formula, space group, case, theory, offset Δr(O) from the lattice site [Å]
Ir, "Fm-3m, No. 225", "N-O pair, with N interstitial and O substituting off-center for Ir,, 108-site supercell, 5.10 Å apart, sharing no host neighbours, N beside 4 Ir, O beside 3 Ir", r²SCAN, 1.11